DFT-r2SCAN predicts that wurtzite GaN with Mg on 4.17% of the cation sites and Si on 4.17% of the cation sites (stress-free, one quasi-random Ga44Mg2Si2N48 cell) (remark: the same calculation in r2SCAN+rVV10 missed its lab check) has a high-frequency dielectric constant perpendicular to the c axis of 5.28 and an ε$_{zz}$^∞ (z ∥ c) of 5.43.
DD-PBE0 on HSE06 geometries gives a vacancy of O in θ-Al2O3 (C2/m) (charge +1, spin 1/2, on the O site with 3 Al at a mean 1.83 Å, about Cs symmetry, nucleus: Al with 5 O at 1.84 to 1.97 Å, 3.43 Å from the atom with the most spin, mean of 2 alike) (remark: this charge is never the stable one; the isotropic part lacks core polarization) an isotropic ²⁷Al HFCC of 39.6 MHz and a b(²⁷Al) = (A$_∥$ − A$_{iso}$)/2 of 5.79 MHz.
DFT (LDA) gives a rutile TiO$_2$ supercell (8 formula units) with 2 Al and 2 Ta substituting for Ti atoms (lowest arrangement found, stress-free, space group Imma, the ideal rutile cell's axes a ≤ b, single domain at 0 K and fixed strain) (remark: the same calculation in r2SCAN+rVV10 missed its lab check; undoped rutile TiO2 comes out much too soft) an average static permittivity ⟨ε$_s$⟩ of 66.5, a static relative permittivity along the a axis of 53.6, a static dielectric constant along b of 53.6 and a c-axis static κ of 92.4.
DFT-r2SCAN gives C$_\text{i}$ migration in tungsten (Im$\bar{3}$m) (highest-energy TS for 3D migration, C neighbors: 4 W) a vibrational quantum of C for the lower of two modes orthogonal to the reaction coordinate (rigid host) of 88 meV and a higher vibrational energy ħω of C perpendicular to the migration path (host atoms fixed) of 88 meV.
r²SCAN ΔSCF on r²SCAN+rVV10 geometries predicts that a C atom (in C5H5Ru; bonded to H, 2 C and Ru; one of 5 alike) of the adsorbed product of the step RuCp2 → Ru(C5H5)* + C5H5* on bare Pt(111) slab (surface coverage 0.94 nm⁻²) (remark: its lab check passed, but had no case like this; the program warned about the relaxation's electronic state; the product may have lower forms) has a C 1s core-level binding energy relative to E$_F$ (calibrated against one experimental peak) of 284.41 eV.
HSE06-D3(BJ)//r²SCAN+rVV10 predicts that the reaction [C4H9S]* + Hf(MeCp)2Me2 → Me* + [C4H9S]Hf(MeCp)2Me (Hf(MeCp)2Me2 = dimethylbis(methylcyclopentadienyl)hafnium) at a full inhibitor layer of butanethiol (bound by BuSH + OH* → C4H9S* + H2O; 3.3 per nm²) on amorphous HfO$_2$ film surface with an areal OH density of 6.7/nm² (1.19 nm² periodic slab model) (remark: not checked against measurements; an unconfirmed saddle; one patch of a glass that a learned potential made) has a transition-state energy relative to the separated reactants of 0.56 eV and an E$_a$ from the adsorbed state of 1.41 eV.
HSE06-D3(BJ)//r²SCAN+rVV10 gives a neutral Ge atom on Ga's site in clean GaAs(001)-c(4×4)β (1.28 nm² cell) (remark: r2SCAN+rVV10 missed its lab check) a segregation energy from the ninth atomic layer to the third atomic layer (negative if favourable) of -0.79 eV, a segregation energy from the ninth atomic layer to the fifth atomic layer (negative if favourable) of -0.30 eV and a segregation energy from the ninth atomic layer to the seventh atomic layer (negative if favourable) of -0.12 eV.
DFT-r2SCAN predicts that an O vacancy holding two H in amorphous In-Ga oxide (In:Ga = 1:5) (8 sampled sites that can trap electrons, Fermi level at the conduction band minimum) (remark: a learned potential made the glass; not checked against measurements) has a fraction of sites with stable charge state +2 of 75 % and a fraction of sites with stable charge state 0 of 25 %.
r²SCAN+rVV10 predicts that the reaction N-H* + Ru(dmpd)2 → N-Ru(dmpd)* + Hdmpd (Ru(dmpd)2 = bis(2,4-dimethylpentadienyl)ruthenium) at a full inhibitor layer of acetic acid (bound by AcOH + NH2* → C2H3O2* + NH3; 4.3 per nm²), less one molecule per cell, on NH$_2$/NH-terminated amorphous Si$_3$N$_4$ (4.3 NH$_2$/nm², 4.3 NH/nm²) (1.16 nm² periodic slab model) (remark: a spectator ligand has slipped on or left its metal; one patch of a glass that a learned potential made; the slab has a lower form) has a Bader charge on the reacting N atom in the transition state of -2.05 e, a Bader charge on the reacting H atom in the transition state of 0.27 e, a Bader charge on the reacting Ru atom in the transition state of 0.88 e and a Bader charge on the reacting C atom in the transition state of -0.17 e.
scalar-relativistic r²SCAN gives an isolated H⁰–Cd⁰ atom pair (state: lowest found, ratio: interaction energy / unscreened nuclear repulsion energy) (remark: not checked against measurements) a screening function of the repulsive pair potential at 1.2 Å of 0.00380, a screening function of the repulsive pair potential at 1.3 Å of 0.00146, a screening function of the repulsive pair potential at 1.4 Å of -0.000202 and a screening function of the repulsive pair potential at 1.5 Å of -0.00133.
PW6B95-D3(BJ)//ωB97X-D3(BJ) predicts that the gas-phase reaction HCl + cyclo[OSiH2OSiH2OSiH2] → HOSiH2OSiH2OSiH2Cl (second reactant: a molecular model of a siloxane ring of three Si; surface modeled: silica) (remark: not checked against measurements) has a 298 K reaction enthalpy of -6.5 kJ mol⁻¹.
r²SCAN + transition-state theory predicts that amorphous InGaZnO$_4$ with an O vacancy, quenched at a rate of 3 K/ps (mean over samples) (remark: a learned potential made the glass; not checked against measurements) has an Arrhenius activation energy of the defect diffusivity (q = +2, 100–400 °C) of 1.50 eV.
DFT (LDA) gives perovskite PbZrO3 (stress-free, space group R3c, pseudocubic axes a ≤ b ≤ c) (remark: not checked against measurements) a mean Zr polar displacement along the a axis of 0.121 Å, an average polar shift of Zr in the b direction of 0.121 Å and an average c-axis polar displacement of zirconium atoms of 0.121 Å.
LC-ωPBE-D3(BJ)/SMD//B3LYP-D4 gives the process H$_2$O$_2$ + Si$_2$H$_6$ → H$_2$O + SiH$_3$(OSiH$_3$) in the aqueous phase (in pure water, 1 M undissociated molecules, continuum solvation only) (remark: checked against only a few measurements) a free-energy change ΔG from reactants to products at 25 °C of -490.9 kJ mol⁻¹.
RPBE//rev-vdW-DF2 gives the reaction Al(CH2CHCH2)(N(CH3)2)2* → Al(N(CH3)2)2* + CH2CHCH2* on Al/Ir-terminated IrAl(110) (remark: this method puts whole depositions too far uphill) a surface reaction energy ΔE, each adsorbate in its own cell of -0.77 eV.
rev-vdW-DF2 predicts that TiCpCl2 adsorbed on Si/Ti-terminated C54-TiSi2(131) (axes a < b < c) (remark: this method missed its lab check) has a formation energy relative to Ti(s), CH$_4$(g), HCl(g) and H$_2$(g) of -1.15 eV.
r²SCAN+rVV10 predicts that the band of the umbrella of SiH3 bonded to Si (one mode per cell) at the reacting site after the step SiH4(g) → SiH3* + H* (at an atom of a step's edge and the lower terrace's nearest (bare Si and bare C); with very narrow terraces) on otherwise H-covered 4H-SiC(000-1) with bilayer steps (slab model with a cell area of 2.6 nm²) (remark: the product may have lower forms) has a harmonic vibrational wavenumber ν̃ of 892 cm⁻¹ and an ω$_{harm}$ (D in place of H) of 666 cm⁻¹.
r²SCAN with HSE06 band edges + a polaron self-interaction correction gives a B-for-Si substitution (B$_\text{Si}$) in hafnon (hafnium silicate) (remark: a charge may not be stable; this method missed its lab check on levels) a 0–0 transition energy for electron capture starting from charge state 0 of 5.69 eV, a lattice reorganization energy λ (e⁻ capture, initial q = 0) of 1.26 eV, a ⟨ħω⟩ (e⁻ capture, initial q = 0) of 73 meV, a lower limit of the Huang-Rhys parameter for electron capture at q = 0 of 17.4, a classical ΔE$_b$ for nonradiative electron capture at charge 0 of 3.87 eV and an emission FWHM at room temperature for electron capture in charge state 0 of 0.76 eV.
ωB97M-V//ωB97X-D3(BJ) gives the gas-phase dissociation NiCl2(cod)⁺ (rearranged) → NiCl2 + cod⁺ (cod: 1,5-cyclooctadiene) (remark: not checked against measurements; spin-contaminated) a dissociation energy at 0 K of 1.33 eV.
PBE0-D3(BJ)//ωB97X-D3(BJ) gives the gas-phase dissociative ionization e⁻ + Zn(NMe2)2 → Zn(NMe2)⁺ + NMe2 + 2 e⁻ (remark: not checked against measurements) a thermodynamic energy threshold E$_{thr}$ at 0 K of 9.95 eV.
rev-vdW-DF2//r²SCAN+rVV10 predicts that the etch step *TiF2 + HF(g) → *TiF2-F + H (on 1 F) (HF splitting its H-F bond) on fluorinated anatase TiO2(101), with 5.2 terminal F and 5.2 bridging F per nm² (lateral cell size: 1.16 nm²) (remark: not checked against measurements) has a pre-reaction adsorption energy (negative = favorable) of -0.20 eV and an energy of the same dissociation (from the separated reactants to its lowest product found, which may be bonded otherwise than in the equation) of 0.55 eV.
r²SCAN+rVV10//rev-vdW-DF2 predicts that MoI adsorbed on Mo(110) with an O precoverage of 6.2 nm⁻² (periodic surface cell of 1.12 square nanometres) (remark: the same calculation in rev-vdW-DF2 missed its lab check on clean surfaces; an adsorbed state may be short-lived) has a change in E$_{ads}$ with respect to the pristine surface (positive = less strongly bound) of 1.25 eV.
r²SCAN ΔSCF on HSE06 geometries predicts that the mean line of the regular Si atoms inside the amorphous Al2SiO5 in a stack of Al2SiO5 on GaN(0001) (remark: one small model of the interface) has a Si 2p BE referenced to the GaN VBM (calibrated to a single experimental peak) of 101.07 eV.
HISS predicts that defect complex of an oxygen vacancy and an added sulfur atom near the a-Al$_2$O$_3$/a-InGaZnO$_4$ heterointerface (1.5 Å from interface 1 on the amorphous InGaZnO$_4$ side) (remark: one site in one model; shallow levels aren't counted) has a thermodynamically stable charge state with E$_F$ at the valence band maximum of amorphous InGaZnO$_4$ of 2 e and an equilibrium defect charge in the n-type limit, E$_F$ = E$_C$ of amorphous InGaZnO$_4$ of 0.00 e.